First-principles data

## monoclinic CoRuP2 (P21/m, No. 11)
r2SCAN results
remark: metallic, and in good metals electrons carry most of the heat
bulk/shear modulus ratio: 1.93
compressional wave velocity: 6.92 km s⁻¹
shear wave velocity: 3.83 km s⁻¹
average speed of sound: 4.27 km s⁻¹
Debye temperature: 547 K
glass limit of κ_lat: 1.5 W/m-K